First-principles data

At the r²SCAN level, YCo3Zn2 (space group P6/mmm) shows a mean Bader basin volume (Y) of 14.9 Å³, a mean Bader basin volume (Co) of 15.1 Å³ and a mean Bader basin volume (Zn) of 13.9 Å³.
At the r2SCAN+U level, inverse spinel cobalt gallate (space group Imma) shows a largest spin moment within a sphere of 2.59 μB and a best other order less best altermagnet of -5.4 meV per magnetic atom.